{"formula": "a-InGaZnO4 (low density, 4.75 g/cc)", "case": "In atom (bonded to 4 O; 2.66 Å from the defect) at an O vacancy holding two H (charge +2; as one H on metal and a hydroxyl; the missing O was bonded to 1 In and 3 Zn; nearest metals Zn at 1.9 Å, In at 1.9 Å, Zn at 2.0 Å, Zn at 3.1 Å and Zn at 3.2 Å)", "xc": "LAK on r2SCAN geometries", "remark": "such values missed their lab check, which had only other elements; a learned potential made the glass", "¹¹⁵In quadrupolar coupling constant C_Q [MHz]": -230}